Calculated properties

Within r2SCAN on HSE06 geometries, a chromium-on-silicon substitution (Cr(Si)) in 3C-silicon carbide (3C polytype, charge +1, spin 1/2, about D2d symmetry, nucleus: C with 1 Cr at 1.90 Å and 3 Si at 1.90 to 1.92 Å, 1.9 Å from the atom with the most spin, mean of 4 alike) is found to have a net spin on the atom (in its Voronoi cell) of -0.042 electrons.

Within DD-PBE0 on HSE06 geometries, an yttrium–nitrogen defect pair (Y(Hf)–N(O)) in monoclinic hafnium oxide (P21/c, monoclinic) (charge +3, spin 1/2, on the O site with 3 Hf at a mean 2.08 Å, about C1 symmetry, nucleus: Hf with 7 O at 2.02 to 2.26 Å and 1 N at 2.58 Å, 2.58 Å from the atom with the most spin) is found to have a net spin on the atom (in its Voronoi cell) of 0.001 electrons.